Computed values

H_O (one H on an O site) in amorphous In-Ga-Zn oxide with In:Ga:Zn = 2:1:3, mean over sites
functional: HSE06 (relaxed in HSE06) + transition-state theory with r2SCAN prefactors
remark: a learned potential made the glass; not checked against measurements; in r2SCAN it would probably ionise first at some sites
log10 k_hop(100 °C) in s⁻¹, minimum-E_a transfer of H from a metal cation to a lattice oxygen giving OH, charge state +1: -3.4
log10 k_hop(250 °C) in s⁻¹, minimum-E_a transfer of H from a metal cation to a lattice oxygen giving OH, charge state +1: 1.3
log10 k_hop(400 °C) in s⁻¹, minimum-E_a transfer of H from a metal cation to a lattice oxygen giving OH, charge state +1: 3.9

H_O (one H on an O site) in amorphous In-Ga-Zn oxide with In:Ga:Zn = 2:1:1, mean over sites
functional: HSE06 + transition-state theory with r2SCAN prefactors
remark: a learned potential made the glass; not checked against measurements
log10(k/s⁻¹) of the lowest-barrier metal-to-metal H hop at 100 °C, q = +1: -9.9
log10(k/s⁻¹) of the lowest-barrier metal-to-metal H hop at 250 °C, q = +1: -3.3
log10(k/s⁻¹) of the lowest-barrier metal-to-metal H hop at 400 °C, q = +1: 0.4

interstitial hydrogen in low-density amorphous InGaZnO4 (5.24 g/cm³), mean over sites
functional: HSE06 + transition-state theory with r2SCAN prefactors
remark: a learned potential made the glass; not checked against measurements; in r2SCAN it would probably ionise first at some sites
log10(k/s⁻¹) of the lowest-barrier metal-to-metal H hop at 100 °C, q = -1: 3.5
log10(k/s⁻¹) of the lowest-barrier metal-to-metal H hop at 250 °C, q = -1: 6.2
log10(k/s⁻¹) of the lowest-barrier metal-to-metal H hop at 400 °C, q = -1: 7.7

interstitial H in amorphous In-Ga oxide (In:Ga = 2:1), mean over sites
functional: HSE06 + transition-state theory with r2SCAN prefactors
remark: a learned potential made the glass; not checked against measurements; only 10 of 32 sites gave a value; in r2SCAN it would probably ionise first at some sites; a larger cell would probably lower r2SCAN's barrier at most sites
log10 k_hop(100 °C) in s⁻¹, minimum-E_a transfer of H from a metal cation to a lattice oxygen giving OH, charge state -1: -2.4
log10 k_hop(250 °C) in s⁻¹, minimum-E_a transfer of H from a metal cation to a lattice oxygen giving OH, charge state -1: 2.1
log10 k_hop(400 °C) in s⁻¹, minimum-E_a transfer of H from a metal cation to a lattice oxygen giving OH, charge state -1: 4.7